r2SCAN gives tetragonal Li2BaTiO4 (I-42m) (under uniaxial strain of +1.5% in the [001] direction) an energy relative to the unstrained cell of 0.855 meV/atom and a uniaxial stress, positive in tension of 1.340 GPa.

optB88-vdW predicts that tungstenite (WS2) (P63/mmc) (under uniaxial strain of +2% in the [11-20] direction) has a theoretical band gap of 1.0 eV. In experiments on unstrained WS2 (2H, P63/mmc), the band gap is 1.35 eV (single crystal, 300 K, indirect, optical absorption).